Calculated properties

Task: estimate the GGA-PBEsol result for a (111)-oriented SrTiO3/LaScO3 perovskite superlattice (alternating 2 and 2 cation planes, zero stress) (remark: not checked against measurements).
Answer: energy relative to 0.5 perovskite SrTiO3 + 0.5 perovskite LaScO3 33.6 meV per formula unit